Simulation summary

Formula  Space group  Functional  Result
Ca6GaAl  I4/mmm, No. 139  r2SCAN meta-GGA  reflectance (450 nm) 43 %; reflectance (550 nm) 65 %; reflectance (633 nm) 73 %; reflectance (650 nm) 74 %
Ca3In2Sn4  C2/m  r2SCAN meta-GGA  mean Bader charge (Ca) 1.38 e; mean Bader charge (In) -0.15 e; mean Bader charge (Sn) -0.96 e